Calculated properties

When an isolated sheet of Ga2SeS (bilayer, one layer rotated by 180°, S at the hollow site) is calculated with HSE06@PBE, the calculated smallest direct gap is 2.518 eV.

We ran DFT-PBE on cubic Laves phase SrPd2 and found that its formation energy is -0.63 eV/atom.

We ran PBE+D3(BJ) on a sheet of SnS2 (two layers, turned 180°, S over Sn) and found that its ionization energy is 6.73 eV.

We ran DFT (LDA) on half-Heusler TiPtGe [F-43m] and found that its mean electronic relative permittivity is 19.20, its long-wavelength refractive index (mean over directions) is 4.382 and its birefringence (extraordinary less ordinary index) is 0.000.

We ran DFT-r2SCAN on Nb3AsP2 [Imm2] and found that its density of states within about 0.4 eV of the Fermi level is 0.245 states/eV per atom.

When ZnAlPS [R3m] is calculated with BLYP, the mean electron effective mass is 0.19 m_e.

When LaScTaNbO8 [Cm] (1 + 1 superlattice) is calculated with SevenNet-l3i5 (machine-learned potential), the bulk modulus is 80 GPa.

When a sheet of GaSe (two layers, parallel, Se over Ga) is calculated with DFT (LDA), the binding energy of the two layers is 0.145 J/m².

When an isolated sheet of MoSSe (bilayer, parallel stacking, S over Mo) is calculated with DFT-HSE06 (remark: doubtful), the electron affinity is 3.46 eV.

When Sn2SiGeC4 [P-4m2] (2/2 superlattice) is calculated with DFT-PBEsol, the calculated band gap is 1.13 eV.

When an isolated sheet of WSe2 (double layer, interlayer rotation 180°, Se–Se eclipsed across the interface) is calculated with PW91, the ionization energy is 5.06 eV.

When AlInMnNi [P4mm] (1/1 superlattice) is calculated with DFT-PBE, the volume is 14.6 Å³/atom.

We ran DFT (LDA) on a sheet of PtSe2 (two layers, turned 180°, Se over Se) and found that its ionization energy is 5.60 eV.

When a sheet of TaSe2 (two layers, parallel, Se over Se) is calculated with PBE+D3(BJ), the density of states within about 0.2 eV of the Fermi level is 0.801 states/eV per atom and the binding energy of the two layers is 0.376 J/m².

We ran PBE+D3(BJ) on TiSnS2TeSe [P3m1] (1/1 superlattice) and found that its density of states within about 0.4 eV of the Fermi level is 0.205 states/eV per atom.

When Hf5Nb [Cm] is calculated with MS2, the density of states within about 0.4 eV of the Fermi level is 1.096 states/eV per atom.